[HSE06 on r²SCAN geometries] amorphous Ga-Zn-O with Ga:Zn = 1:5, O atom (bonded to 4 Zn; 3.65 Å from the defect) at interstitial H (charge -1; as a hydroxyl; nearest metals Zn at 2.4 Å, Zn at 2.4 Å, Zn at 2.6 Å, Zn at 2.6 Å and Zn at 2.7 Å) (remark: such values missed their lab check; a learned potential made the glass; metals trap two of the electrons, and in HSE06 such forms are almost never as stable as charge +1; includes a lasting rearrangement of the glass; the sign means little, as η is near 1): electric quadrupole coupling constant C_Q of the O-17 nucleus = -2.64 MHz
[DFT (r2SCAN)] amorphous InGaZnO₄ quenched at 3 K/ps, O atom (bonded to 3 In and 1 Zn at 1.97 to 2.22 Å), quenched, defect-free, sample ID 7 (remark: such values missed their lab check; a learned potential made the glass): electric quadrupole coupling constant C_Q of the O-17 nucleus = 1.73 MHz, asymmetry parameter of the nuclear quadrupole interaction = 0.54
[HSE06 on r²SCAN geometries] amorphous oxide with a metal composition of In:Ga:Zn = 2:1:2, O atom (bonded to 1 In, 1 Ga and 2 Zn; 3.12 Å from the defect) at interstitial H (charge -1; as a hydroxyl; nearest metals Ga at 2.5 Å, Ga at 2.6 Å, Zn at 2.7 Å, Zn at 2.7 Å and Zn at 3.0 Å) (remark: such values missed their lab check; a learned potential made the glass; it may ionize in a larger cell; metals trap two of the electrons, and in HSE06 such forms are almost never as stable as charge +1; includes a lasting rearrangement of the glass): electric quadrupole coupling constant C_Q of the O-17 nucleus = 1.55 MHz
[DFT (r2SCAN)] amorphous In-Zn-O with In:Zn = 1:3, O atom (bonded to 3 In and 1 Zn at 1.99 to 2.38 Å), quenched, defect-free, sample ID 2 (remark: such values missed their lab check; a learned potential made the glass): electric quadrupole coupling constant C_Q of the O-17 nucleus = 1.55 MHz, asymmetry parameter of the nuclear quadrupole interaction = 0.85
[DFT (r2SCAN)] amorphous In-Ga-O with In:Ga = 1:1, O atom (neighbours Ga at 1.82 Å (which has 4 O), Ga at 1.90 Å (4 O), In at 2.25 Å (5 O), In at 2.56 Å (7 O); 2.57 Å from the defect) at an O vacancy (charge +2; the missing O was bonded to 2 In and 1 Ga; nearest metals Ga at 2.5 Å, In at 2.5 Å, In at 2.6 Å, Ga at 2.7 Å and In at 3.4 Å) (remark: such values missed their lab check; a learned potential made the glass): electric quadrupole coupling constant C_Q of the O-17 nucleus = 4.76 MHz, asymmetry parameter of the nuclear quadrupole interaction = 0.35
[DFT (r2SCAN)] amorphous oxide with a metal composition of In:Ga:Zn = 4:1:1, O atom (neighbours Zn at 1.98 Å (which has 5 O), In at 2.13 Å (4 O), In at 2.16 Å (6 O), In at 2.22 Å (6 O); 2.96 Å from the defect) at an O vacancy (charge 0; the missing O was bonded to 2 In, 1 Ga and 1 Zn; nearest metals Ga at 1.3 Å, In at 2.0 Å, In at 2.4 Å, Zn at 2.5 Å and In at 3.5 Å) (remark: such values missed their lab check; a learned potential made the glass): electric quadrupole coupling constant C_Q of the O-17 nucleus = -1.74 MHz, asymmetry parameter of the nuclear quadrupole interaction = 0.41
[LAK on r²SCAN geometries] amorphous oxide with a metal composition of In:Ga:Zn = 3:1:1, O atom (neighbours In at 2.04 Å (which has 5 O), In at 2.08 Å (5 O), In at 2.11 Å (5 O); 2.85 Å from the defect) at an O vacancy holding one H (charge -1; as H on metal; the missing O was bonded to 2 In and 1 Zn; nearest metals In at 1.6 Å, In at 2.1 Å, In at 2.2 Å, Zn at 2.6 Å and Zn at 3.1 Å) (remark: such values missed their lab check; a learned potential made the glass; it may ionize in a larger cell; metals trap two of the electrons, and in HSE06 such forms are almost never as stable as charge +1): electric quadrupole coupling constant C_Q of the O-17 nucleus = 4.50 MHz, asymmetry parameter of the nuclear quadrupole interaction = 0.61
[DFT (r2SCAN)] amorphous oxide with a metal composition of In:Ga:Zn = 4:2:3, O atom (bonded to 2 In, 1 Ga and 1 Zn; 2.28 Å from the defect) at an O vacancy (charge 0; the missing O was bonded to 2 In and 2 Ga; nearest metals Ga at 1.5 Å, Ga at 1.9 Å, In at 2.4 Å, In at 2.5 Å and Zn at 3.5 Å) (remark: such values missed their lab check; a learned potential made the glass; it may ionize in a larger cell): electric quadrupole coupling constant C_Q of the O-17 nucleus = 2.19 MHz, asymmetry parameter of the nuclear quadrupole interaction = 0.36
[LAK on r²SCAN geometries] amorphous oxide with a metal composition of In:Ga:Zn = 1:1:2, O atom (bonded to 1 In, 1 Ga and 1 Zn; to 1 In, 1 Ga and 2 Zn without the defect; 3.62 Å from the defect) at interstitial H (charge -1; as a hydroxyl; nearest metals Ga at 2.3 Å, Zn at 2.4 Å, Zn at 2.5 Å, Zn at 2.5 Å and In at 3.1 Å) (remark: such values missed their lab check; a learned potential made the glass; it may ionize in a larger cell; metals trap two of the electrons, and in HSE06 such forms are almost never as stable as charge +1): electric quadrupole coupling constant C_Q of the O-17 nucleus = 4.17 MHz
[DFT (r2SCAN)] amorphous oxide with a metal composition of In:Ga:Zn = 2:1:1, O atom (bonded to 3 In and 1 Ga; 2.73 Å from the defect) at an O vacancy (charge 0; the missing O was bonded to 1 In and 2 Ga; nearest metals Ga at 1.6 Å, Ga at 1.6 Å, In at 2.1 Å, Zn at 3.2 Å and In at 3.2 Å) (remark: such values missed their lab check; a learned potential made the glass): electric quadrupole coupling constant C_Q of the O-17 nucleus = -3.26 MHz, asymmetry parameter of the nuclear quadrupole interaction = 0.88
[DFT (r2SCAN)] amorphous In-Zn-O with In:Zn = 1:1, O atom (bonded to 4 Zn; 2.82 Å from the defect) at an O vacancy (charge 0; the missing O was bonded to 1 In and 3 Zn; nearest metals Zn at 1.5 Å, Zn at 1.7 Å, Zn at 1.7 Å, Zn at 2.7 Å and In at 3.0 Å) (remark: such values missed their lab check; a learned potential made the glass; it may ionize in a larger cell; includes a lasting rearrangement of the glass): electric quadrupole coupling constant C_Q of the O-17 nucleus = -2.06 MHz, asymmetry parameter of the nuclear quadrupole interaction = 0.66
[HSE06 on r²SCAN geometries] amorphous oxide with a metal composition of In:Ga:Zn = 1:1:4, O atom (bonded to 1 Ga and 3 Zn; 3.70 Å from the defect) at interstitial H (charge -1; as a hydroxyl; nearest metals Ga at 2.4 Å, Zn at 2.5 Å, Zn at 2.6 Å, Ga at 2.8 Å and Ga at 3.0 Å) (remark: such values missed their lab check; a learned potential made the glass; it may ionize in a larger cell; metals trap two of the electrons, and in HSE06 such forms are almost never as stable as charge +1): electric quadrupole coupling constant C_Q of the O-17 nucleus = -2.99 MHz